Relaxed structures from a DFT study of Cd on B's site in Al7BN8 (Cm)

They can include metastable forms and reference structures, such as a clean host or a free molecule. Learned potentials proposed many of the starting structures, and made any amorphous part.

A periodic cell (Al42B5CdN48, charge -2, net moment 1 μB), relaxed in HSE06:
96
Lattice="9.7657 0 0.0055 4.8829 -9.1373 0.0027 -0.0177 0 -10.5579" pbc="T T T"
Al 5.003 -6.08 -10.55
Al 4.887 -9.135 -10.549
N 7.99 -9.132 -10.507
N 8.009 -3.057 -10.531
Al 9.88 -3.05 -10.537
Al 4.993 -0.009 -10.542
Al 7.377 -7.564 -9.707
N 10.408 -7.595 -9.699
Al 12.262 -7.586 -9.709
Al 2.487 -4.615 -9.672
Al 2.49 -1.559 -9.693
N 5.52 -1.552 -9.681
Al 7.371 -1.562 -9.66
N 5.485 -7.621 -9.632
N 10.364 -4.597 -9.632
N 5.485 -4.543 -9.624
Al 7.37 -4.531 -9.629
N 10.363 -1.508 -9.623
N 8.085 -7.301 -8.041
N 3.2 -1.823 -8.025
Al 4.837 -7.564 -7.873
Al 9.912 -7.557 -7.907
N 12.707 -7.472 -7.851
Al 9.818 -4.555 -7.853
Al 5.024 -1.578 -7.891
Al 9.724 -1.566 -7.863
N 3.022 -4.775 -7.83
Al 4.931 -4.587 -7.847
N 7.906 -4.354 -7.779
N 7.826 -1.674 -7.8
N 5.21 -9.134 -7.017
Cd 7.397 -9.129 -7.015
N 10.366 -9.133 -6.987
Al 12.27 -9.122 -6.959
N 5.534 -6.098 -6.988
N 10.594 -6.058 -7.012
B 12.211 -6.091 -7.046
Al 7.379 -5.992 -6.99
Al 2.504 -3.158 -6.997
N 5.72 -3.078 -6.99
B 7.325 -3.042 -7.008
N 10.421 -3.039 -6.998
N 12.742 -6.1 -5.519
N 7.883 -3.035 -5.392
Al 4.857 -6.102 -5.254
N 8.012 -6.095 -5.25
Al 9.904 -6.089 -5.257
Al 5 -3.052 -5.251
Al 9.78 -3.043 -5.27
Al 9.835 -9.132 -5.179
N 12.795 -9.114 -5.182
N 3.118 -3.067 -5.245
Al 0.013 0 -5.22
N 3.13 -0.005 -4.913
N 5.494 -7.608 -4.351
N 5.511 -4.593 -4.364
Al 7.388 -4.588 -4.366
N 10.397 -4.541 -4.36
Al 7.383 -7.556 -4.262
N 10.42 -7.591 -4.324
Al 12.293 -7.557 -4.294
Al 2.533 -4.612 -4.339
Al 2.499 -1.594 -4.264
N 5.524 -1.545 -4.324
Al 7.378 -1.507 -4.328
N 10.367 -1.541 -4.34
Al 4.913 -7.595 -2.576
Al 9.862 -7.594 -2.562
Al 4.917 -4.593 -2.596
Al 9.866 -4.571 -2.583
Al 4.948 -1.563 -2.561
Al 9.836 -1.504 -2.556
N 7.943 -4.689 -2.532
N 3.013 -4.325 -2.48
N 7.927 -1.431 -2.489
N 12.781 -7.879 -2.431
N 7.938 -7.426 -2.446
N 3.033 -1.669 -2.443
Al 12.32 -6.09 -1.804
N 5.555 -9.117 -1.714
Al 7.395 -9.117 -1.697
N 5.734 -6.084 -1.728
B 7.372 -6.069 -1.71
N 10.461 -6.077 -1.72
N 5.547 -3.082 -1.715
Al 7.385 -3.073 -1.699
B 2.479 -3.033 -1.701
N 10.576 -3.032 -1.723
N 5.693 -0.026 -1.734
B 7.352 -0.041 -1.705
N 7.878 -6.037 -0.172
N 2.978 -3.072 -0.156
N 7.893 -0.03 -0.108
Al 9.78 -6.088 -0.015
N 12.918 -6.088 -0.029
Al 4.877 -3.054 -0.003

A periodic cell (Al42B5CdN48, charge -3), relaxed in HSE06 with forces of up to 0.11 eV/Å left:
96
Lattice="9.7657 0 0.0055 4.8829 -9.1373 0.0027 -0.0177 0 -10.5579" pbc="T T T"
Al 4.884 -9.131 -10.547
N 7.983 -9.127 -10.49
N 8.001 -3.061 -10.516
Al 9.873 -3.042 -10.53
Al 4.984 -0.017 -10.534
Al 7.377 -7.558 -9.697
N 10.407 -7.598 -9.703
Al 12.264 -7.586 -9.74
Al 2.49 -4.615 -9.702
N 5.514 -1.557 -9.665
Al 2.488 -1.55 -9.664
N 5.487 -7.618 -9.626
N 10.366 -4.593 -9.636
N 5.49 -4.547 -9.618
Al 7.372 -4.539 -9.62
Al 7.365 -1.57 -9.638
N 10.36 -1.503 -9.608
N 8.083 -7.303 -8.03
N 3.197 -1.814 -7.994
Al 4.834 -7.558 -7.867
Al 9.913 -7.557 -7.91
N 12.707 -7.479 -7.886
N 3.023 -4.766 -7.865
Al 9.822 -4.553 -7.855
Al 5.022 -1.577 -7.873
Al 4.931 -4.592 -7.842
N 7.908 -4.355 -7.77
N 7.827 -1.674 -7.781
Al 9.723 -1.564 -7.85
B 12.217 -6.09 -7.079
N 5.205 -9.13 -7.009
Cd 7.393 -9.122 -6.99
N 10.373 -9.128 -6.981
N 5.534 -6.098 -6.974
N 10.588 -6.056 -7.029
Al 7.379 -5.992 -6.974
Al 2.511 -3.173 -6.98
N 5.722 -3.079 -6.98
B 7.33 -3.041 -6.991
N 10.426 -3.041 -6.993
Al 12.278 -9.105 -6.945
N 12.731 -6.103 -5.612
N 7.893 -3.032 -5.385
Al 9.927 -6.089 -5.255
Al 9.794 -3.049 -5.259
Al 4.892 -9.133 -5.205
Al 9.853 -9.127 -5.166
N 12.794 -9.091 -5.162
Al 4.827 -6.104 -5.224
N 8.027 -6.097 -5.242
N 3.121 -3.094 -5.225
Al 5 -3.059 -5.237
N 3.144 -0.013 -4.902
N 5.514 -7.617 -4.351
N 5.529 -4.589 -4.361
Al 7.399 -4.591 -4.354
N 10.41 -4.545 -4.354
N 10.434 -7.589 -4.318
Al 2.57 -4.69 -4.286
Al 2.506 -1.608 -4.251
N 5.528 -1.548 -4.316
Al 7.383 -1.495 -4.317
N 10.371 -1.54 -4.333
Al 7.396 -7.561 -4.25
Al 12.329 -7.484 -4.246
Al 4.865 -7.563 -2.587
Al 9.889 -7.6 -2.554
Al 4.87 -4.625 -2.604
Al 9.893 -4.566 -2.575
Al 4.942 -1.576 -2.551
N 7.961 -4.695 -2.522
N 7.924 -1.468 -2.48
Al 9.83 -1.49 -2.547
N 12.756 -7.969 -2.384
N 7.956 -7.424 -2.436
N 2.987 -4.231 -2.428
N 3.03 -1.631 -2.428
Al 12.362 -6.088 -1.904
N 5.547 -9.098 -1.712
Al 7.387 -9.095 -1.687
N 5.76 -6.085 -1.719
B 7.382 -6.07 -1.705
N 10.483 -6.076 -1.721
N 5.54 -3.102 -1.712
Al 7.379 -3.096 -1.692
B 2.478 -2.992 -1.679
N 10.565 -3.007 -1.707
N 5.681 -0.052 -1.716
B 7.349 -0.081 -1.684
N 7.892 -6.038 -0.162
N 12.921 -6.087 -0.065
N 2.978 -3.044 -0.129
N 7.891 -0.056 -0.083
Al 5.02 -6.081 0.001
Al 9.796 -6.086 -0.025
Al 4.876 -3.059 0

A periodic cell (Al42B5CdN48, net moment 1 μB), relaxed in HSE06:
96
Lattice="9.7657 0 0.0055 4.8829 -9.1373 0.0027 -0.0177 0 -10.5579" pbc="T T T"
Al 5.004 -6.073 -10.547
N 12.901 -6.091 -10.539
Al 9.887 -3.064 -10.545
N 8.018 -3.045 -10.542
N 3.118 -0.001 -10.521
Al 5.004 0 -10.546
Al 7.375 -7.567 -9.73
N 10.408 -7.589 -9.686
Al 12.26 -7.59 -9.685
Al 2.491 -1.571 -9.733
N 5.524 -1.548 -9.689
Al 7.376 -1.547 -9.688
N 5.486 -7.626 -9.641
Al 2.486 -4.619 -9.64
N 10.366 -4.6 -9.622
N 5.484 -4.536 -9.625
Al 7.369 -4.519 -9.636
N 10.367 -1.51 -9.638
N 8.062 -7.304 -8.045
N 3.178 -1.835 -8.049
Al 4.849 -7.528 -7.902
Al 9.901 -7.547 -7.909
Al 4.937 -4.578 -7.852
Al 5.019 -1.59 -7.911
Al 9.727 -1.608 -7.899
N 12.721 -7.49 -7.807
N 3.027 -4.793 -7.786
Al 9.819 -4.561 -7.849
N 7.908 -4.344 -7.782
N 7.833 -1.647 -7.811
N 5.535 -6.094 -6.996
N 10.606 -6.069 -6.993
B 12.209 -6.087 -7
Al 7.378 -5.976 -6.996
Al 2.493 -3.161 -6.998
N 5.722 -3.069 -6.997
B 7.325 -3.048 -7.006
N 10.416 -3.042 -6.994
N 0.335 0 -7.015
Cd 2.604 0 -7.04
N 5.428 0 -6.99
Al 7.326 -0.001 -6.975
N 12.758 -6.1 -5.396
N 7.874 -3.037 -5.398
Al 4.883 -6.092 -5.275
N 8.005 -6.093 -5.258
Al 9.889 -6.09 -5.251
N 3.122 -3.045 -5.261
Al 5.006 -3.047 -5.254
Al 9.765 -3.045 -5.272
Al 0.037 0 -5.169
Al 4.92 0 -5.175
N 7.936 0 -5.23
N 7.963 -9.136 -4.925
Al 2.499 -4.55 -4.372
N 5.501 -4.595 -4.363
Al 7.382 -4.587 -4.37
N 10.383 -4.541 -4.36
N 5.482 -7.586 -4.34
N 10.403 -7.604 -4.33
Al 12.261 -7.621 -4.336
Al 7.373 -7.535 -4.258
Al 2.491 -1.601 -4.262
N 10.366 -1.551 -4.338
N 5.521 -1.533 -4.332
Al 7.379 -1.516 -4.338
Al 4.961 -7.618 -2.556
Al 9.845 -7.587 -2.561
Al 4.964 -4.56 -2.587
Al 9.846 -4.577 -2.583
Al 4.962 -1.55 -2.564
Al 9.843 -1.52 -2.553
N 12.814 -7.749 -2.5
N 7.928 -7.431 -2.451
N 7.931 -4.679 -2.538
N 3.049 -4.458 -2.541
N 3.044 -1.705 -2.454
N 7.931 -1.387 -2.502
N 5.714 -6.08 -1.736
B 7.362 -6.065 -1.711
N 10.441 -6.076 -1.71
Al 12.277 -6.088 -1.703
B 2.479 -3.072 -1.714
N 5.559 -3.06 -1.714
N 10.597 -3.056 -1.733
Al 7.395 -3.049 -1.706
N 0.681 0 -1.719
Al 2.521 0.001 -1.706
N 5.71 0 -1.745
B 7.351 0.001 -1.725
N 7.863 -6.033 -0.179
N 2.981 -3.105 -0.181
N 7.894 0 -0.141
Al 9.764 -6.084 -0.004
Al 4.881 -3.053 -0.008
Al 0.023 0 -0.003

A periodic cell (Al42B5CdN48, charge +1), relaxed in HSE06:
96
Lattice="9.7657 0 0.0055 4.8829 -9.1373 0.0027 -0.0177 0 -10.5579" pbc="T T T"
Al 0.001 -0.001 -10.557
Al 5.003 -6.073 -10.546
N 12.899 -6.093 -10.531
Al 9.884 -3.067 -10.543
N 8.014 -3.047 -10.536
N 3.115 0 -10.517
Al 5.002 -0.002 -10.544
Al 7.369 -7.567 -9.735
N 10.399 -7.591 -9.672
Al 12.261 -7.591 -9.684
Al 2.484 -1.57 -9.741
N 5.515 -1.55 -9.679
Al 7.375 -1.551 -9.687
N 5.48 -7.628 -9.639
Al 2.484 -4.62 -9.639
N 10.365 -4.6 -9.615
N 5.481 -4.539 -9.619
Al 7.368 -4.52 -9.635
N 10.363 -1.512 -9.635
N 8.05 -7.3 -8.043
N 3.167 -1.843 -8.05
Al 9.899 -7.55 -7.896
Al 4.864 -7.532 -7.898
Al 5.021 -1.591 -7.902
Al 9.735 -1.608 -7.896
N 12.72 -7.494 -7.799
N 3.027 -4.801 -7.781
Al 4.94 -4.576 -7.849
Al 9.819 -4.565 -7.846
N 7.904 -4.341 -7.777
N 7.826 -1.653 -7.801
N 5.532 -6.093 -6.993
N 10.605 -6.076 -6.985
B 12.22 -6.08 -6.979
Al 7.378 -5.968 -6.984
Al 2.492 -3.169 -6.984
N 5.717 -3.068 -6.99
B 7.335 -3.05 -6.994
N 10.414 -3.047 -6.991
N 0.359 -0.003 -7.013
Cd 2.593 -0.003 -7.034
N 5.424 -0.002 -6.986
Al 7.331 -0.005 -6.965
N 12.75 -6.097 -5.394
N 7.867 -3.037 -5.398
Al 4.885 -6.091 -5.267
N 8.002 -6.095 -5.251
N 3.118 -3.042 -5.254
Al 9.766 -3.046 -5.265
Al 9.804 -9.136 -5.172
Al 9.887 -6.089 -5.242
Al 5.005 -3.051 -5.245
Al 0.045 0 -5.165
N 7.936 -0.001 -5.224
N 7.953 -9.136 -4.915
N 5.499 -4.597 -4.357
Al 7.38 -4.588 -4.361
Al 2.497 -4.546 -4.361
N 10.379 -4.542 -4.355
N 5.476 -7.587 -4.333
N 10.398 -7.608 -4.325
Al 12.264 -7.621 -4.327
N 10.358 -1.551 -4.331
N 5.512 -1.531 -4.329
Al 7.38 -1.516 -4.329
Al 7.369 -7.53 -4.246
Al 2.485 -1.606 -4.248
Al 9.844 -7.588 -2.55
Al 4.96 -4.562 -2.579
Al 9.843 -4.578 -2.574
Al 4.96 -1.551 -2.552
N 12.807 -7.752 -2.495
Al 4.955 -7.618 -2.546
N 7.927 -4.682 -2.533
N 3.045 -4.459 -2.537
Al 9.839 -1.521 -2.544
N 7.925 -1.387 -2.499
N 7.924 -7.429 -2.444
N 3.039 -1.711 -2.446
Al 7.403 -9.136 -1.7
N 5.713 -6.081 -1.734
B 7.36 -6.063 -1.707
N 10.442 -6.078 -1.705
Al 12.277 -6.087 -1.696
B 2.475 -3.071 -1.709
N 5.558 -3.061 -1.709
Al 7.393 -3.051 -1.7
N 10.596 -3.057 -1.73
N 0.679 -0.001 -1.712
N 5.709 0 -1.741
B 7.348 -0.001 -1.724
N 7.864 -6.036 -0.174
N 2.98 -3.106 -0.176
N 7.882 -0.003 -0.139
Al 9.764 -6.081 -0.001
Al 4.88 -3.059 -0.006

A periodic cell (Al42B5CdN48, charge +1, net moment 2 μB), relaxed in HSE06 with forces of up to 0.18 eV/Å left:
96
Lattice="9.7657 0 0.0055 4.8829 -9.1373 0.0027 -0.0177 0 -10.5579" pbc="T T T"
Al -0.005 -0.001 -10.553
Al 5 -6.077 -10.54
N 12.897 -6.092 -10.535
Al 9.883 -3.061 -10.538
N 8.015 -3.047 -10.537
N 3.112 -0.002 -10.503
Al 5.001 -0.001 -10.54
Al 7.364 -7.564 -9.731
N 10.397 -7.586 -9.678
Al 12.258 -7.591 -9.683
Al 2.48 -1.579 -9.735
N 5.514 -1.552 -9.683
Al 7.372 -1.55 -9.686
N 5.485 -7.63 -9.631
Al 2.482 -4.625 -9.634
N 10.364 -4.599 -9.617
N 5.48 -4.539 -9.62
Al 7.364 -4.515 -9.631
N 10.365 -1.508 -9.627
N 8.066 -7.299 -8.022
N 3.183 -1.848 -8.033
Al 4.847 -7.531 -7.892
Al 9.925 -7.539 -7.896
Al 5.037 -1.604 -7.903
Al 9.726 -1.607 -7.888
N 12.717 -7.495 -7.805
N 3.027 -4.8 -7.78
Al 4.936 -4.582 -7.848
Al 9.82 -4.557 -7.845
N 7.909 -4.345 -7.777
N 7.83 -1.651 -7.807
Cd 2.601 -0.006 -7.112
N 5.251 -9.136 -7.008
N 5.534 -6.095 -6.989
N 10.606 -6.063 -6.982
B 12.214 -6.086 -6.985
Al 7.37 -5.958 -6.979
Al 2.488 -3.182 -6.986
N 5.723 -3.076 -6.988
B 7.33 -3.049 -6.996
N 10.417 -3.042 -6.987
N 5.428 -0.003 -6.999
Al 7.337 -0.005 -6.977
N 12.753 -6.102 -5.394
N 7.869 -3.038 -5.396
Al 4.879 -6.09 -5.27
N 3.117 -3.048 -5.253
Al 9.76 -3.047 -5.268
Al 9.861 -9.136 -5.192
N 8.001 -6.089 -5.248
Al 9.886 -6.082 -5.243
Al 5.002 -3.055 -5.25
Al 0.024 0 -5.173
N 7.924 -0.001 -5.226
N 7.986 -9.135 -4.897
Al 2.498 -4.559 -4.362
N 5.5 -4.598 -4.356
Al 7.379 -4.58 -4.357
N 10.383 -4.538 -4.354
N 5.478 -7.592 -4.336
N 10.394 -7.605 -4.325
Al 12.259 -7.619 -4.329
N 5.51 -1.532 -4.329
Al 7.377 -1.52 -4.332
N 10.361 -1.546 -4.335
Al 7.351 -7.497 -4.238
Al 2.467 -1.639 -4.246
Al 4.959 -4.564 -2.581
Al 9.842 -4.575 -2.578
Al 4.965 -1.549 -2.554
N 12.805 -7.751 -2.498
Al 4.95 -7.621 -2.546
Al 9.849 -7.588 -2.55
N 7.927 -4.686 -2.528
N 3.044 -4.454 -2.534
N 3.044 -1.694 -2.45
Al 9.833 -1.517 -2.543
N 7.923 -1.388 -2.501
N 7.928 -7.442 -2.444
N 5.711 -6.084 -1.731
B 7.354 -6.062 -1.704
N 10.439 -6.074 -1.706
Al 12.275 -6.087 -1.698
B 2.469 -3.076 -1.708
N 5.555 -3.062 -1.711
Al 7.391 -3.052 -1.699
N 10.595 -3.053 -1.729
N 0.677 0 -1.71
Al 2.514 0 -1.691
N 5.707 0 -1.739
B 7.348 -0.001 -1.722
N 7.862 -6.035 -0.169
N 2.979 -3.107 -0.176
N 7.882 -0.001 -0.137
Al 9.763 -6.079 -0.002
Al 4.88 -3.06 -0.007

A periodic cell (Al42B5CdN48, charge +1), relaxed in DD-RSH-CAM with forces of up to 0.17 eV/Å left:
96
Lattice="9.7657 0 0.0055 4.8829 -9.1373 0.0027 -0.0177 0 -10.5579" pbc="T T T"
Al 5.001 -6.071 -10.548
N 12.899 -6.095 -10.53
Al 9.881 -3.068 -10.544
N 8.013 -3.045 -10.535
N 3.114 0 -10.515
Al 5.002 -0.002 -10.544
Al 7.37 -7.564 -9.736
N 10.4 -7.591 -9.672
Al 12.258 -7.594 -9.692
Al 2.484 -1.572 -9.743
N 5.515 -1.55 -9.679
Al 7.372 -1.549 -9.694
N 5.481 -7.626 -9.64
Al 2.483 -4.621 -9.642
N 10.365 -4.599 -9.616
N 5.481 -4.54 -9.62
Al 7.366 -4.518 -9.638
N 10.362 -1.514 -9.636
N 3.165 -1.851 -8.053
N 8.049 -7.292 -8.046
Al 4.865 -7.515 -7.907
Al 9.896 -7.544 -7.902
Al 4.942 -4.576 -7.85
Al 5.018 -1.597 -7.907
Al 9.732 -1.625 -7.905
N 12.724 -7.5 -7.799
N 3.029 -4.8 -7.781
Al 9.82 -4.564 -7.848
N 7.905 -4.343 -7.777
N 7.826 -1.649 -7.801
N 5.534 -6.09 -6.993
N 10.607 -6.077 -6.986
B 12.221 -6.076 -6.974
Al 7.378 -5.966 -6.983
Al 2.491 -3.171 -6.982
N 5.717 -3.066 -6.991
B 7.335 -3.054 -6.991
N 10.415 -3.049 -6.991
N 0.334 -0.004 -7.012
Cd 2.62 -0.001 -7.031
N 5.412 -0.002 -6.988
Al 7.321 -0.006 -6.964
N 12.755 -6.095 -5.389
N 7.872 -3.039 -5.394
Al 4.887 -6.091 -5.269
N 8.004 -6.096 -5.251
N 3.12 -3.04 -5.253
Al 9.767 -3.047 -5.265
Al 9.889 -6.089 -5.24
Al 5.007 -3.05 -5.244
Al 4.923 0.001 -5.166
N 7.937 -0.002 -5.228
Al 0.042 0 -5.146
N 7.955 -9.136 -4.905
N 5.497 -4.597 -4.357
Al 7.377 -4.591 -4.362
Al 2.494 -4.543 -4.362
N 10.378 -4.542 -4.354
N 5.476 -7.586 -4.33
N 10.4 -7.608 -4.325
Al 12.262 -7.619 -4.329
N 10.358 -1.552 -4.329
N 5.512 -1.53 -4.328
Al 7.377 -1.519 -4.331
Al 7.369 -7.529 -4.243
Al 2.484 -1.607 -4.246
Al 4.96 -4.561 -2.578
Al 9.843 -4.579 -2.575
Al 4.961 -1.552 -2.551
N 12.808 -7.749 -2.499
Al 4.955 -7.618 -2.543
Al 9.845 -7.587 -2.55
N 7.927 -4.68 -2.535
N 3.046 -4.462 -2.539
Al 9.838 -1.521 -2.542
N 7.926 -1.39 -2.503
N 7.925 -7.431 -2.445
N 3.04 -1.708 -2.447
N 5.713 -6.08 -1.733
B 7.361 -6.064 -1.705
N 10.444 -6.078 -1.706
Al 12.277 -6.087 -1.695
B 2.476 -3.071 -1.707
N 5.559 -3.061 -1.71
Al 7.392 -3.052 -1.699
N 10.595 -3.057 -1.729
N 0.679 -0.001 -1.712
Al 2.517 0.001 -1.7
N 5.707 0 -1.74
B 7.347 -0.001 -1.725
N 7.867 -6.037 -0.171
N 2.982 -3.104 -0.174
N 7.886 -0.003 -0.139
Al 9.767 -6.08 -0.004
Al 4.882 -3.059 -0.008
Al 0.018 -0.001 0

A periodic cell (Al42B5CdN48, charge +1, net moment 2 μB), relaxed in DD-RSH-CAM:
96
Lattice="9.7657 0 0.0055 4.8829 -9.1373 0.0027 -0.0177 0 -10.5579" pbc="T T T"
Al -0.003 0 -10.552
N 7.996 -9.134 -10.499
Al 9.884 -9.136 -10.537
Al 5.002 -6.079 -10.543
N 12.9 -6.096 -10.535
Al 9.877 -3.065 -10.537
N 8.011 -3.044 -10.539
Al 7.373 -7.55 -9.731
N 10.408 -7.589 -9.685
Al 12.258 -7.593 -9.685
Al 2.469 -1.566 -9.748
N 5.504 -1.554 -9.678
Al 7.366 -1.551 -9.687
N 5.487 -7.629 -9.631
Al 2.476 -4.632 -9.638
N 10.36 -4.599 -9.616
N 5.482 -4.544 -9.62
Al 7.365 -4.517 -9.639
N 10.362 -1.512 -9.625
N 8.081 -7.273 -8.047
N 3.182 -1.843 -8.026
Al 4.849 -7.535 -7.894
Al 9.917 -7.525 -7.912
Al 5.064 -1.589 -7.893
Al 9.713 -1.609 -7.887
N 12.727 -7.493 -7.805
N 3.031 -4.789 -7.785
Al 4.943 -4.59 -7.848
Al 9.815 -4.556 -7.845
N 7.904 -4.339 -7.779
N 7.821 -1.645 -7.808
Cd 7.493 -9.082 -7.103
N 10.309 -9.128 -6.995
Al 12.221 -9.133 -6.971
N 5.538 -6.103 -6.991
N 10.609 -6.059 -6.983
B 12.21 -6.082 -6.984
Al 7.377 -5.96 -6.992
Al 2.479 -3.191 -6.97
N 5.713 -3.077 -6.986
B 7.326 -3.052 -6.999
N 10.415 -3.04 -6.988
N 0.371 -0.013 -7.003
N 12.753 -6.099 -5.39
N 7.868 -3.039 -5.395
Al 4.878 -6.097 -5.274
N 8.001 -6.095 -5.255
Al 9.757 -3.047 -5.268
Al 9.886 -6.084 -5.245
Al 5.003 -3.06 -5.244
N 3.117 -3.049 -5.248
Al 0.011 -0.007 -5.168
Al 4.987 -0.004 -5.191
N 7.917 -0.003 -5.223
N 3.109 -0.011 -4.885
Al 2.494 -4.558 -4.358
N 5.496 -4.605 -4.357
Al 7.376 -4.584 -4.366
N 10.38 -4.539 -4.354
N 5.479 -7.598 -4.34
N 10.39 -7.606 -4.324
Al 12.255 -7.622 -4.332
N 5.507 -1.538 -4.326
Al 7.371 -1.521 -4.333
N 10.362 -1.548 -4.334
Al 7.348 -7.497 -4.24
Al 2.466 -1.648 -4.232
Al 4.963 -4.565 -2.58
Al 9.844 -4.577 -2.577
Al 4.967 -1.553 -2.55
N 12.806 -7.749 -2.5
Al 4.95 -7.625 -2.549
Al 9.852 -7.589 -2.549
N 7.931 -7.451 -2.453
N 7.927 -4.684 -2.538
N 3.047 -4.455 -2.53
Al 9.833 -1.517 -2.544
N 7.924 -1.394 -2.502
N 3.045 -1.695 -2.443
Al 7.394 -9.136 -1.682
N 5.711 -6.088 -1.735
B 7.356 -6.062 -1.707
N 10.44 -6.076 -1.709
Al 12.273 -6.088 -1.695
B 2.469 -3.074 -1.701
N 5.555 -3.065 -1.71
Al 7.389 -3.056 -1.701
N 10.594 -3.052 -1.725
N 0.676 -0.002 -1.709
N 5.708 -0.003 -1.737
B 7.35 -0.004 -1.72
N 7.867 -6.034 -0.182
N 2.983 -3.104 -0.16
N 7.887 -0.006 -0.134
Al 9.767 -6.082 -0.004
Al 4.886 -3.065 -0.005

A periodic cell (Al42B5CdN48, charge -1), relaxed in DD-RSH-CAM:
96
Lattice="9.7657 0 0.0055 4.8829 -9.1373 0.0027 -0.0177 0 -10.5579" pbc="T T T"
Al 5.003 -6.08 -10.539
N 12.899 -6.087 -10.537
N 8.016 -3.05 -10.54
Al 9.887 -3.058 -10.536
Al 0.01 0 -10.549
N 3.116 0 -10.519
Al 5.002 -0.001 -10.543
Al 7.377 -7.567 -9.709
N 10.411 -7.592 -9.689
Al 12.258 -7.584 -9.674
Al 2.495 -1.571 -9.713
Al 7.376 -1.554 -9.677
N 5.528 -1.546 -9.692
N 5.484 -7.625 -9.632
Al 2.484 -4.615 -9.637
N 10.364 -4.599 -9.622
N 5.482 -4.539 -9.625
Al 7.367 -4.522 -9.634
N 10.367 -1.513 -9.63
N 3.207 -1.844 -8.052
N 8.09 -7.295 -8.048
Al 4.842 -7.572 -7.869
Al 9.909 -7.555 -7.9
Al 5.027 -1.583 -7.903
Al 9.725 -1.565 -7.867
N 12.709 -7.467 -7.812
N 3.023 -4.784 -7.787
Al 4.935 -4.585 -7.848
Al 9.818 -4.554 -7.845
N 7.905 -4.354 -7.784
N 7.828 -1.67 -7.815
N 5.537 -6.1 -6.999
N 10.603 -6.06 -6.99
B 12.205 -6.093 -7.015
Al 7.383 -5.991 -7.001
Al 2.501 -3.148 -7.004
N 5.721 -3.078 -6.993
B 7.322 -3.045 -7.017
N 10.42 -3.038 -6.997
N 0.332 0 -7.02
Cd 2.525 -0.002 -7.033
N 5.474 -0.001 -6.99
Al 7.377 0 -6.967
N 12.761 -6.099 -5.389
N 7.879 -3.038 -5.392
Al 4.887 -6.102 -5.278
N 8.002 -6.095 -5.254
Al 9.887 -6.088 -5.252
Al 5.004 -3.051 -5.255
N 3.12 -3.043 -5.257
Al 9.77 -3.036 -5.276
Al 0.016 0 -5.224
Al 4.936 -0.001 -5.183
N 7.915 0 -5.198
N 3.121 0 -4.908
N 5.501 -4.6 -4.362
Al 7.382 -4.589 -4.373
Al 2.5 -4.549 -4.376
N 10.384 -4.538 -4.359
N 5.482 -7.597 -4.343
Al 7.378 -7.554 -4.266
N 10.405 -7.593 -4.322
Al 12.256 -7.622 -4.333
Al 2.495 -1.584 -4.269
N 5.522 -1.544 -4.325
Al 7.374 -1.516 -4.335
N 10.365 -1.54 -4.341
Al 4.961 -7.625 -2.563
Al 9.841 -7.586 -2.562
Al 4.964 -4.563 -2.587
Al 9.847 -4.576 -2.584
Al 4.959 -1.552 -2.565
Al 9.845 -1.514 -2.56
N 12.813 -7.745 -2.493
N 7.93 -4.676 -2.538
N 3.048 -4.462 -2.541
N 3.039 -1.708 -2.452
N 7.932 -1.392 -2.495
N 7.922 -7.43 -2.449
N 5.709 -6.083 -1.734
B 7.36 -6.071 -1.706
N 10.439 -6.075 -1.708
Al 12.275 -6.088 -1.698
B 2.477 -3.066 -1.709
N 5.556 -3.062 -1.711
N 10.592 -3.054 -1.731
Al 7.393 -3.05 -1.701
N 0.681 0 -1.713
Al 2.519 0 -1.7
N 5.709 0 -1.743
B 7.354 0 -1.715
N 7.865 -6.037 -0.175
N 2.982 -3.101 -0.178
N 7.898 0 -0.129
Al 9.764 -6.087 0.001
Al 4.882 -3.051 -0.002
